DFT results

With r2SCAN, we obtain for Tl₄Mg₃SnF₁₂ (space group Im3̄m) a calculated band gap of 3.6 eV.

With r2SCAN, we obtain for CaScPt₂Zn₂ (space group P3̄m1) an electrons per atom (filled shells, Sc 3d) of 1.9, a band centre from the Fermi level (filled shells, Sc 3d) of -2.63 eV, an electrons per atom (filled shells, Pt 5d) of 9.3, a band centre from the Fermi level (filled shells, Pt 5d) of -3.29 eV, an electrons per atom (filled shells, Zn 3d) of 10 and a band centre from the Fermi level (filled shells, Zn 3d) of -7.42 eV.

Calculations on HoAu₂ (space group I4/mmm) with r2SCAN yield a shear modulus of 42.9 GPa, a Young's modulus of 114 GPa, a Poisson ratio of 0.33, a density of 15.1 g/cm³, a hydrostatic bulk modulus of 112 GPa and a universal anisotropy index of 0.86.

Calculations on MoPdPt4 (space group C2/m) with r2SCAN yield an interband ε2 (0.5 eV) of 138, an interband ε2 (0.75 eV) of 79, an interband ε2 (1 eV) of 64, an interband ε2 (1.25 eV) of 55, an interband ε2 (1.5 eV) of 50 and an interband ε2 (2 eV) of 43.